Simulation summary

Compound, Space group, Case, Method, Remark, Result
Aurivillius-phase SrBi2Ta2O9, "Cmc21, #36", Mn at an interstitial site, r2SCAN with HSE06 band edges, a lower state may be missing; a further charge may be stable, lowest value of q among the stable charge states 0.00 e
Zn_i near the a-HfO2/a-InGaZn4O7 interface, -, "1.0 Å into the amorphous InGaZn4O7 from interface 2, bonded to 4 O at charge +2", r2SCAN meta-GGA, one site in one model; shallow levels aren't counted; includes a wider rearrangement of the stack; the defect moves or rebonds away from this site, stable defect charge from VBM to CBM of amorphous InGaZn4O7 2 e
"S-covered Cu(100) at a coverage of 11.8 S atoms/nm², starting from the clean surface", -, "reaction S(g) → S(surface), 1.01 nm^2 surface supercell", r2SCAN+rVV10, "this method missed its lab check; a rebuilt layer, which a real surface needn't reach", "avg. reaction energy, zero to current coverage -4.26 eV"
BN, F-43m, "C on N's site next to interstitial H, charge 0, Cs symmetry, local vibrational mode: the 2nd highest of 2, a bend or wag of H across its bond to C", PBEsol at r2SCAN's lattice, -, harmonic wavenumber 1655 cm⁻¹
amorphous In-Ga-Zn-O (In:Ga:Zn = 3:2:1), -, "O atom (neighbours Ga at 2.08 Å (which has 4 O), In at 2.09 Å (5 O), In at 2.14 Å (5 O), In at 2.50 Å (6 O); 2.47 Å from the defect) at an O vacancy (charge +2; the missing O was bonded to 1 In, 1 Ga and 1 Zn; nearest metals Ga at 2.2 Å, In at 2.5 Å, Zn at 2.6 Å, In at 3.1 Å and Ga at 3.5 Å)", r2SCAN meta-GGA, such values missed their lab check; a learned potential made the glass, NQCC C_Q for ¹⁷O 3.80 MHz; electric field gradient asymmetry parameter 0.32
first-order saddle point on the gas-phase protolysis pathway from SiCl2F2 + HF to SiClF3 + HCl, -, singlet pathway, ωB97X-D3(BJ), -, r_H–Cl (forming bond) 1.47 angstrom; H–Cl Mayer bond order (forming bond) 0.58
beta-Si3N4, P63/m, "Hf on Si's site next to Si on N's site, charge 0, spin 1/2, on the N site with 3 Si at a mean 1.74 Å, about C1 symmetry, nucleus: N with 3 Si at 1.71 to 1.72 Å, 3.87 Å from the atom with the most spin", HSE06 hybrid DFT, -, ¹⁴N Fermi contact hyperfine constant 12.8 MHz; dipolar hyperfine coupling T of ¹⁴N (A∥ = A_iso + 2T) 1.22 MHz; e²Qq/h (¹⁴N) -2.17 MHz; asymmetry parameter η 0.14; Voronoi atomic spin population ρ 0.025 electrons; spin-up minus spin-down s occupation in the atom's PAW sphere 0.004 electrons
short-circuited RuO2(100)/Hf0.5Zr0.5O2(001)/RuO2(100) capacitor with a polar Pca2_1 film and O-terminated electrodes, -, "8 cation planes thick, ordered alloy, rutile RuO2 strained to fit the film, abrupt single-domain model, polarization counted from cubic fluorite, with 1/2 N added for each outermost cation at its top interface, polarized away from the top interface, at the interface that the polarization points away from", r2SCAN+rVV10, not checked against measurements; the film reconstructed here, areal density of contacts between hafnium in the film and oxygen in the electrode 5.0 per nm²; minimum distance between Hf in the film and O in the electrode 2.19 angstrom; mean contact distance d(Hf_film–O_electrode) 2.39 angstrom; areal density of contacts between zirconium in the film and ruthenium in the electrode 6.3 per nm²; minimum distance between Zr in the film and Ru in the electrode 3.06 angstrom; mean contact distance d(Zr_film–Ru_electrode) 3.35 angstrom
diamond cubic Si, "Fd-3m, #227", "Sb-Au pair (Sb_Si–Au_Si), charge -1, spin 1/2, about Cs symmetry, nucleus: Si with 3 Si at 2.32 to 2.33 Å and 1 Au at 2.35 Å, 2.35 Å from the atom with the most spin", HSE06 hybrid DFT, -, Voronoi atomic spin population ρ 0.012 electrons; spin-up minus spin-down s occupation in the atom's PAW sphere -0.002 electrons; l = 1 component of the spin population in the atom's PAW sphere -0.003 electrons; d contribution to the site's PAW-sphere spin magnetisation 0.005 electrons
Hf0.5Zr0.5O2 (polar orthorhombic Pca2₁) doped with La on 12.5% of the cation sublattice and charge-balanced by vacancies on 3.12% of O sites, -, "in-plane lattice fixed to the polar phase's (111) plane at 0% biaxial strain, most stable orientation of this phase, one Hf14Zr14La4O62 special quasirandom structure", r2SCAN+rVV10, -, average Bader charge of La 2.15 e; average Bader charge of Hf 2.73 e; average Bader charge of Zr 2.67 e; average Bader charge of O -1.36 e
(110) face of GaSb with no preadsorbed species, -, "etch step SF4(g) → F (on 1 Ga) + SF3 (on 1 Sb) (SF4 breaking its S-F bond), supercell cross-section 1.58 nm²", r2SCAN+rVV10, -, change Δp in the outward component of the cell's electric dipole moment from the starting surface to the final state with products adsorbed -0.09 e Å
"monoclinic (P21/c) ZrO2 with Y on 12.5% of the cation sites, Si on 6.25% of the cation sites and compensating vacancies on 3.12% of the O sites", -, "stress-free, one quasi-random Zr26Y4Si2O62 cell", HSE06 hybrid DFT, not checked against measurements; the monoclinic phase is strongly distorted, calculated band-gap energy (counting any defect levels) 5.48 eV
"indium zinc oxide (amorphous, 1 In per 2 Zn)", -, "Zn atom (bonded to 4 O at 1.91 to 2.04 Å), pristine, quenched model 6", HSE06 on r2SCAN geometries, such values missed their lab check; a learned potential made the glass, zinc-67 quadrupolar coupling C_Q 30.1 MHz
N1 Ta1, "P-6m2, #187", "decohesion at a (10-10) layer of boron atoms substituting for nitrogen, WC-type lattice, B density 2.95 nm⁻² or 1 in 4 primitive plane cells, charge-neutral cell, cut between atomic layers 1.70 Å apart, exposing N on one side and Ta on the other", PBEsol on rescaled r2SCAN geometries, "not checked against measurements; may be of another magnetic state; the clean faces are a reconstruction, which may need heat to form", "change in relaxed work of separation per B atom (bulk-to-surface segregation energy, negative if embrittling) 0.20 eV; relative change in relaxed cleavage energy compared with the pristine crystal 2.3 %; relaxed work of separation W_sep (both surfaces combined) 4.29 J/m2"
*CH3C(CH3)O → *CH3C(CH2)O + *H over W(110), -, -, optB88-vdW//rev-vdW-DF2, the same calculation in rev-vdW-DF2 missed its lab check, "forward barrier Ea,fwd, referenced to the adsorbed reactant 0.57 eV; apparent activation barrier, referenced to the gas-phase reactant -1.40 eV"
4H-SiC, P63mc, "Mg on Si's site next to a vacancy of C, 4H polytype, charge -2, Cs symmetry", HSE06 at r2SCAN's lattice, -, ⟨d(Mg–C)⟩ over 3 C neighbors of the defect Mg 2.121 angstrom
Hf1 N1, "Fm-3m, #225", "vacancy-mediated Rh diffusion, replacing hafnium, with a hafnium-site vacancy as its partner", PBEsol on r2SCAN geometries, not checked against measurements; activation energies built on it missed their lab check, "migration energy for three-dimensional diffusion 2.83 eV; maximum saddle-point energy of the dopant-moving jumps, with the lowest dopant–vacancy pair as zero 0.97 eV"
*AlHF → *AlH + *F over Pt(111), -, -, RPBE//rev-vdW-DF2, the saddle has no imaginary mode on a rigid slab, "forward barrier Ea,fwd, referenced to the adsorbed reactant 1.75 eV"
freestanding anatase (I41/amd) TiO2 (101) slab with 6 cation layers, -, "(2×1) surface supercell, unpassivated, 2 Y_Ti + 1 V_O per 39 Å², dopants in the top cation layer", r2SCAN+rVV10, not checked against measurements, mean Y ECoN 4.85; average Y bond length 2.229 angstrom; average Bader charge of Y 2.24 e; min. Y–Y pair distance 3.76 angstrom; shortest Y–V_O distance 0.64 angstrom; change in bond vectors far from the dopant atoms (mean) 0.02 angstrom
"Si0.5Ge0.5(100), with OH on each dimer's Si and H on its Ge, on alternate sides of the row", -, "etch step (*Ge)2(*GeH)Si(OH) + HF(g) + H2O(g) → (*Ge)(*GeH)SiF(OH) + *GeH + H2O(g) (HF breaking the Si-Ge back bond, with H2O as the proton's relay), at the Si that starts bonded to O at 1.66, Ge at 2.39, Ge at 2.39 and Ge at 2.46 Å, whose 2.39 Å bond breaks, 1.22 nm² cell", transition-state theory on r2SCAN+rVV10, this method missed its lab check on barriers; a lower path may exist; one random arrangement of the alloy, log base 10 of the per-second reaction rate constant of the adsorbed species at 25 °C -12.3; log base 10 of the per-second reaction rate constant of the adsorbed species at 250 °C -1.8; log base 10 of the per-second reaction rate constant of the adsorbed species at 600 °C 3.9
bare Nb(110), -, "ordered monolayer of the thiol C6H6S (R-SH → RS* + ½ H2, R = phenyl), 4.34 molecules per nm², 2 per cell", BEEF-vdW on rev-vdW-DF2 geometries, this kind of calculation missed its lab check; such changes were mostly too negative, work function shift ΔΦ on coating -1.72 eV
C diffusion along the coincidence interface of Cu(111) with two sheets of graphene, -, "matched at 12:13 surface cells, rotated by 16.1°, graphene strained by -1.5% and -1.5%", r2SCAN+rVV10, the same calculation in r2SCAN missed its lab check; an idealized interface, C interstitial migration barrier along [-101] 0.36 eV; C interstitial migration barrier along [1-21] 0.36 eV
bare Rh(111), -, "band of the C-H stretch of CH3 bonded to C (mixed with the C-H stretch of CH2 bonded to C and two Rh; the higher in wavenumber of 2 such; one mode per cell) at the reacting site before the step Et* + H* → C2H6 (earlier: C2H6 dissociates at a bond to H), 1.0 nm² cell", r2SCAN+rVV10, not checked against measurements, infrared band strength per cell for out-of-plane polarisation 7.9 km/mol
an adlayer of SiF on Ir(100), -, 1.19 nm² cell, rev-vdW-DF2, -, "average formation energy ΔE_form per adsorbed species at 11.8 adsorbates/nm², with gaseous HF, SiH4 and H2 as references -3.31 eV"